Simulation summary

Q: What does ωB97M-V/C-PCM//B3LYP-D4 with no outer waters and a literature proton hydration energy give for the aqueous-phase redox equilibrium [Ru(C$_6$H$_4$O$_2$)(H$_2$O)$_4$]⁺ + e⁻ ⇌ [Ru(C$_6$H$_4$O$_2$)(H$_2$O)$_4$]⁰ (ligand, in any protonation state: catecholate) (remark: the same calculation in ωB97M-V/SMD missed its lab check)?
A: The standard reduction potential on the SHE scale is 0.01 V.

Q: What does RPBE-D3//r²SCAN+rVV10 give for CO on dehydrated amorphous SiO$_2$ with strained, exposed Si and 1.4 free OH/nm² (coverage 0.69 per nm², reacted: its C on 1 O and 1 Si, inserted into a surface bond, and in the surface 1 Si-O bond opened) (remark: the same calculation in r2SCAN+rVV10 missed its lab check; one small patch, and a learned potential made the glass; the surface is metastable, as it has a lower form; other products may be lower)?
A: The reaction energy for chemisorption from the gas, with reaction at the surface (negative = exothermic) is -0.57 eV.

Q: What does ωB97M-V//ωB97X-D3(BJ) give for gaseous La(SH) (name: (sulfanyl)lanthanum) (remark: spin-contaminated)?
A: The spin multiplicity of the lowest electronic state is 1.

Task: estimate the r²SCAN+rVV10 result for a surface Si atom (bonded to 3 Co, and to N of the adsorbate; 0.2 Å above the adsorbate-free surface's top heavy atom) beside intact adsorbed NH on uncovered (111) face of CoSi$_2$ with a terminal silicon–cobalt–silicon trilayer (areal coverage of 0.91 per square nanometer) (remark: a bond of the surface opens).
Answer: shortest Si-Co bond distance 2.32 Å, longest Si–Co bond length 2.37 Å and d(Si–N_ads) 1.99 Å

Q: What does PBEsol (partly with r²SCAN force constants) + T-matrix and Boltzmann transport give for the $\mathrm{Al_{Ge}}$ defect in rutile germanium oxide (P4$_2$/mnm, no. 136) (defects of charge -1 at 1×10²⁰ cm⁻³, 300 K, single-mode relaxation time approximation, no scattering by free electrons or holes) (remark: the same calculation in r2SCAN missed its lab check on dopants that give free carriers; the defect's scattering is probably a little low)?
A: The cut-off frequency below which phonon modes account for 50% of the lattice heat conduction is 3.8 THz and the mean free path below which phonons carry 50% of the heat is 61 nm.

Q: What does r²SCAN+rVV10 give for P21/c ZrO$_2$ co-doped with 3.12% La and 3.12% Y on the cation sublattice, charge-compensated by vacancies on 1.56% of O sites (fully relaxed, single Zr$_{30}$LaYO$_{63}$ SQS) (remark: not checked against measurements)?
A: The shortest pseudocubic lattice parameter is 5.148 Å, the intermediate pseudocubic lattice parameter is 5.255 Å and the pseudocubic long-axis length is 5.307 Å.

Task: estimate the PBE0-D3(BJ) result for gaseous RhCp(CO)(PH3).
Answer: dipole moment 2.52 D, energy of the highest-lying occupied molecular orbital -5.44 eV, calculated E$_{LUMO}$ − E$_{HOMO}$ 4.53 eV, zero-point correction 316.9 kJ/mol, S⦵(298 K) 419 J/(mol K) and ω of the strongest IR band (harmonic) 2070 cm^-1

Q: What does transition-state theory with Eckart tunneling on r²SCAN-D4//ωB97X-D3(BJ) give for the gas-phase ligand exchange SiHCl3 + AlH(CH3)2 → SiH2Cl2 + Al(CH3)2Cl (remark: not checked against measurements; overstated, as the saddle lies below the reactants)?
A: The log10 k$_{HPL}$ at 100 °C (k in cm³/molecule/s) is -13.8, the log10 k$_{HPL}$ at 200 °C (k in cm³/molecule/s) is -14.0, the log10 k$_{HPL}$ at 300 °C (k in cm³/molecule/s) is -14.2 and the log10 k$_{HPL}$ at 400 °C (k in cm³/molecule/s) is -14.2.

Q: What does PBEsol on r²SCAN geometries give for the (110) antiphase boundary in GaP (gallium(III) phosphide) (F$\bar{4}$3m, no. 216) (laterally shifted from the ideal geometry, 3% out-of-plane compression, constant-stress work term included) (remark: not checked against measurements)?
A: The planar fault energy is 509 mJ/m².

Q: What does r2SCAN give for an O atom (bonded to 4 In; 2.90 Å from the defect) at interstitial H (charge -1; as a hydroxyl; nearest metals In at 2.6 Å, Zn at 2.6 Å, In at 2.7 Å, In at 2.8 Å and Zn at 2.9 Å) in amorphous indium gallium zinc oxide with an atomic ratio of In:Ga:Zn = 10:1:1 (remark: such values missed their lab check; a learned potential made the glass; it may ionize in a larger cell; metals trap two of the electrons, and in HSE06 such forms are almost never as stable as charge +1)?
A: The electric quadrupole coupling constant C_Q of the O-17 nucleus is 3.85 MHz and the quadrupolar asymmetry parameter η$_Q$ is 0.12.

Task: estimate the r²SCAN ΔSCF on r²SCAN+rVV10 geometries result for a C atom (bonded to 3 H and N; one of 4 alike) of intact adsorbed Hf(NEtMe)4 on bare α-Al$_2$O$_3$ (0001) substrate (areal coverage of 0.73 per square nanometer) (remark: not checked against measurements).
Answer: C 1s core-electron binding energy (CEBE) relative to that of C with 3 H and one N as bonded neighbors in the free TEMAH molecule -0.38 eV, carbon 1s chemical shift (initial-state part only) vs. C bonded to 3 H and N in gas-phase tetrakis(ethylmethylamino)hafnium 0.43 eV and final-state term ΔE$_{final}$ of the C 1s binding-energy shift from C with 3 H and one N as nearest neighbours in Hf(NEtMe)4 vapour -0.81 eV

Q: What does HSE06 give for the $\mathrm{Pd_{i}}$ defect in 4H-silicon carbide (P6$_3$mc, no. 186)?
A: The distance between Pd and its nearest neighbor C in the +2 charge state is 1.84 Å, the distance between Pd and its nearest neighbor C in the +1 charge state is 1.94 Å and the distance between Pd and its nearest neighbor C in the 0 charge state is 1.98 Å.

Task: estimate the scalar-relativistic ωB97M-V result for a neutral Cr atom interacting with a neutral Pt atom in vacuum (lowest-energy electronic solution found, vs. two non-interacting atoms) (remark: not checked against measurements).
Answer: energy relative to the separated atoms at R = 0.3 Å 10339.7 eV, energy relative to the separated atoms at R = 0.35 Å 6881.2 eV, energy relative to the separated atoms at R = 0.4 Å 4679.4 eV, energy relative to the separated atoms at R = 0.45 Å 3278.3 eV, energy relative to the separated atoms at R = 0.5 Å 2363.2 eV and energy relative to the separated atoms at R = 0.6 Å 1293.8 eV

Task: estimate the optB88-vdW//rev-vdW-DF2 result for adsorbed SiH$_3$SiH$_2$SiH$_2$ on Co/Si-terminated CoSi(100) (remark: the same calculation in rev-vdW-DF2 missed its lab check; an adsorbate has partly split; some starts fell apart, so it may be short-lived).
Answer: ΔE$_{form}$ (ref. SiH$_4$(g) and H$_2$(g)) -2.95 eV

Task: estimate the rev-vdW-DF2 result for on Rh(211), the step Rh(cyclo-CCHCHCHCH)(a) → Rh(a) + cyclo-CCHCHCHCH(a) (remark: this method missed its lab check).
Answer: reaction barrier measured from the adsorbed reactant 0.95 eV

Q: What does scalar-relativistic r²SCAN give for a neutral Y atom interacting with a neutral Pt atom in vacuum (lowest electronic state identified)?
A: The ε$_{HOMO}$(R = 0.35 Å) is -4.88 eV, the ε$_{HOMO}$(R = 0.4 Å) is -2.99 eV, the ε$_{HOMO}$(R = 0.45 Å) is -2.35 eV, the ε$_{HOMO}$(R = 0.5 Å) is -2.45 eV, the ε$_{HOMO}$(R = 0.6 Å) is -3.39 eV and the ε$_{HOMO}$(R = 0.7 Å) is -3.16 eV.

Task: estimate the rev-vdW-DF2 result for CH$_3$CO/Ir(211).
Answer: shortest C–Ir bond length between adsorbate and surface 1.96 Å, shortest O–Ir bond length between adsorbate and surface 2.10 Å, d(C–H) in the adsorbate 1.10 Å, internal C-C bond length of the adsorbate 1.50 Å and d(C–O) in the adsorbate 1.28 Å

Q: What does transition-state theory on r²SCAN+rVV10 give for (1-ethyl-1,4-cyclohexadiene)(ethylbenzene)ruthenium adsorbed on Cu2O(100) with 5.6 bridging OH per nm² (a model of copper's native oxide) (1.43 nm² cell, gas at 10 Pa) (remark: not checked against measurements; crowded by its periodic images)?
A: The log10 of the equilibrium fractional coverage by the intact molecule at 250 °C, ignoring reactions is -3.9.

Q: What does HSE06+D3(BJ)//r²SCAN+rVV10 give for a single W adatom on bare wurtzite ZnO(10-10) (no reaction with the surface) (remark: the same calculation in r2SCAN+rVV10 missed its lab check; rests on an intact structure that is metastable against reacting with the surface)?
A: The energy released on adsorbing a free atom from vacuum (positive if exothermic) is 2.74 eV.

Task: estimate the HSE06 (partly with r²SCAN force constants) + T-matrix and Boltzmann transport result for the $\mathrm{Hf_{Si}}$ defect in beta-silicon nitride (P6$_3$/m, no. 176) (uncharged defects at 1E20/cm3, 300 K, relaxation-time approx.) (remark: the same calculation in r2SCAN missed its lab check; this method makes the pure crystal's conductivity far too high).
Answer: cut-off frequency below which phonon modes account for 50% of the lattice heat conduction 5.9 THz and mean free path below which phonons carry 50% of the heat 36 nm

Q: What does r²SCAN+rVV10 give for perovskite-phase BaTiO$_3$ with Sn occupying 4 of the Ti sites in 8 formula units (disorder modeled by one SQS, zero external stress, Cc space group, a ≤ b ≤ c in pseudocubic notation) (remark: this method missed its lab check)?
A: The soft-mode frequency along the a axis is 240 cm^-1, the soft-mode frequency along the b axis is 228 cm^-1, the soft-mode frequency ω$_s$ in the c direction is 228 cm^-1, the soft-mode share of the a-axis lattice permittivity is 0.26, the relative weight of the soft mode in the phonon part of the permittivity (E ∥ b) is 0.12 and the c-axis soft-mode contribution normalized to the c-axis ionic dielectric constant is 0.12.

Task: estimate the r²SCAN with semicore states result for an In atom (bonded to 5 O at 2.04 to 2.23 Å) in amorphous indium gallium zinc oxide with an atomic ratio of In:Ga:Zn = 2:1:1 (defect-free, melt-quenched sample 1) (remark: such values missed their lab check, which had only other elements; a learned potential made the glass).
Answer: indium-115 quadrupolar coupling C_Q 206 MHz

Task: estimate the r2SCAN result for the 12 O atoms (those within 4 Å of the defect) at interstitial H (charge -1; as H on metal; nearest metals Ga at 1.5 Å, Ga at 2.3 Å, Zn at 2.5 Å, Zn at 3.0 Å and Ga at 3.1 Å) in amorphous In-Ga-Zn oxide (In:Ga:Zn = 1:1:4) (remark: not checked against measurements; a learned potential made the glass; usually not the lowest form at this charge; without the cell's charged background, about 0.2 eV higher per unit of positive charge).
Answer: site-averaged initial-state O 1s CLBE shift relative to the same sites without the defect -0.20 eV

Task: estimate the rev-vdW-DF2 result for an ordered monolayer of the amine C12H27N (R-NH2 → RNH2*, R = dodecyl) on clean Co(0001) (3.81 molecules per square nanometre, with 1 in the computational cell) (remark: not checked against measurements; uncertain by about 0.2 μB).
Answer: FM slab spin moment difference, coated minus uncoated -0.2 μB per molecule

Q: What does r²SCAN+rVV10 give for wz-AlN with In on 25% of all cation sites, added plane by plane to adjacent (0001) layers (Al$_{36}$In$_{12}$N$_{48}$ supercell, cell shape and volume relaxed to zero stress)?
A: The volume/cation is 23.15 Å3, the unit-cell c/a ratio is 1.634 and the ū (cell-averaged internal parameter) is 0.3741.

Q: What does transition-state theory on rev-vdW-DF2//r²SCAN+rVV10 give for the reaction RuCp2 → C10H9Ru* + H* (by C-H scission; RuCp2 = bis(cyclopentadienyl)ruthenium) at a full inhibitor layer of butylphosphonic acid (bound by BuPO3H2 → PC4H10O3* + ½ H2; 5.4 per nm²) on clean Cu(111) (1.48 nm² slab cell, gas phase at 10 Pa) (remark: not checked against measurements; a surface atom is drawn up, over an unknown barrier; an inhibitor lifts off the surface, over an unknown barrier; from a constrained structure, not a true saddle; includes a rearrangement of the surface; the final products' energy is unknown; the inhibitors move aside, over an unknown barrier; with estimated vibrations)?
A: The lg(r$_{net}$ / s⁻¹) per site, competing pathways excluded, T = 150 °C is -39.4, the lg(r$_{net}$ / s⁻¹) per site, competing pathways excluded, T = 250 °C is -31.8 and the lg(r$_{net}$ / s⁻¹) per site, competing pathways excluded, T = 350 °C is -26.6.

Q: What does PBEsol on r²SCAN+rVV10 geometries give for a shorted capacitor of wurtzite Al0.67Sc0.33N (0001) between W(110) electrodes (8 cation planes thick, ordered alloy with zigzag chains of the rarer cation, bcc W strained to fit the film, abrupt single-domain model) (remark: the same calculation in HSE06 missed its lab check)?
A: The electron injection barrier at the electrode from which the polarization points away is 0.76 eV, the electron injection barrier at the electrode to which the polarization points is 1.23 eV, the hole SBH at the interface on the tail side of the polarization vector is 2.10 eV and the hole barrier Φ$_h$ at the interface with positive bound polarization charge is 1.63 eV.

Q: What does r²SCAN on HSE06 geometries give for $\mathrm{V_{Ga}}$–$\mathrm{F_{O}}$ in beta-gallia (C2/m, no. 12) (charge +1, spin 3/2, on the Ga site with 4 O at a mean 1.84 Å and the O site with 3 Ga at a mean 1.91 Å, about Cs symmetry, nucleus: Ga with 6 O at 1.91 to 2.06 Å, 3.42 Å from the atom with the most spin, mean of 2 alike) (remark: the ground state is unsure; the isotropic part lacks core polarization; in a test radical the isotropic part was over 25% off the all-electron value)?
A: The gallium-69 contact hyperfine constant is -33.5 MHz and the dipolar hyperfine coupling T(⁶⁹Ga) (A∥ = A$_{iso}$ + 2T) is 0.40 MHz.

Task: estimate the r2SCAN result for an In atom (bonded to 6 O; 3.41 Å from the defect) at interstitial H (charge -1; as a hydroxyl; nearest metals Zn at 2.3 Å, In at 2.5 Å, In at 2.8 Å, Zn at 2.8 Å and Ga at 3.1 Å) in amorphous indium gallium zinc oxide with an atomic ratio of In:Ga:Zn = 1:1:2 (remark: not checked against measurements; a learned potential made the glass; it may ionize in a larger cell; metals trap two of the electrons, and in HSE06 such forms are almost never as stable as charge +1; includes a lasting rearrangement of the glass; without the cell's charged background, about 0.2 eV higher per unit of positive charge; with the core hole its sign may differ).
Answer: initial-state In 1s binding energy relative to the average for indium in the defect-free film -0.17 eV and defect-induced initial-state shift in the In 1s binding energy of the same atom 0.05 eV

Q: What does LAK on r²SCAN geometries give for a Ga atom (neighbours O at 1.86, 1.86, 1.88 and 1.89 Å; nearest metal Ga at 2.94 Å; 4.07 Å from the defect) at an O vacancy holding two H (charge +1; as one H on metal and a hydroxyl; the missing O was bonded to 3 Ga; nearest metals Ga at 1.8 Å, Ga at 1.9 Å, Ga at 2.3 Å, Zn at 2.8 Å and Ga at 3.0 Å) in amorphous Ga-Zn oxide (Ga:Zn = 5:1) (remark: not checked against measurements; a learned potential made the glass; the isotropic part lacks core polarization; this form is never the stable one in HSE06)?
A: The A$_{iso}$(⁶⁹Ga) is 35.9 MHz, the smallest-magnitude principal value of the ⁶⁹Ga hyperfine tensor is 34.7 MHz, the intermediate-magnitude principal value of the ⁶⁹Ga hyperfine tensor is 34.9 MHz and the ⁶⁹Ga hyperfine principal value (largest in magnitude) is 38.1 MHz.

Q: What does r2SCAN give for O_i in low-density a-InGaZnO$_4$ (ρ = 5.24 g/cm³) (charge -2, as an oxide ion, with O bonded to Ga at 1.82 Å, Ga at 1.87 Å, Ga at 2.04 Å) (remark: a learned potential made the glass)?
A: The largest harmonic vibrational wavenumber with only the defect atoms free to move is 708 cm^-1 and the Bader effective charge of that O is -1.33 e.

Q: What does harmonic transition-state theory on RPBE//rev-vdW-DF2 give for the surface reaction Al(CH$_3$)$_2$BrCl* → Al(CH$_3$)$_2$Br* + Cl* on the Al-terminated γ-TiAl(110) surface (remark: no saddle, as the path falls straight to the products)?
A: The base-10 logarithm of the forward reaction rate constant in s⁻¹ at 200 °C is 2.2, the base-10 logarithm of the forward reaction rate constant in s⁻¹ at 300 °C is 3.9, the base-10 logarithm of the forward reaction rate constant in s⁻¹ at 400 °C is 5.1 and the log10 of the reverse rate constant in s⁻¹ at 300 °C, per site at unit coverages is 5.9.